Calculated properties

Formula, Case, Method, Remark, Result
a-InZnO (In:Zn = 1:3), "O atom (bonded to 1 In and 3 Zn; 3.96 Å from the defect) at interstitial H (charge -1; as H on metal; nearest metals Zn at 1.6 Å, Zn at 1.9 Å, In at 2.7 Å, Zn at 2.9 Å and Zn at 2.9 Å)", r2SCAN, "not checked against measurements; a learned potential made the glass; usually not the lowest form at this charge; includes a lasting rearrangement of the glass; without the cell's charged background, about 0.2 eV higher per unit of positive charge; with the core hole its sign may differ", initial-state O 1s binding energy relative to the average for oxygen in the defect-free film 0.54 eV; initial-state O 1s core-level binding energy shift relative to the same atom in the defect-free structure -0.05 eV
a-HfO₂ with 6.7 F/nm², "reaction aniline → NHPh* + H* (by N-H scission), slab cell with a surface area of 1.19 nm²", r2SCAN+rVV10, this method missed its lab check on barriers; includes a rearrangement of the surface; one patch of a glass that a learned potential made; the slab has a lower form, activation energy E_a referenced to the adsorbed state 1.19 eV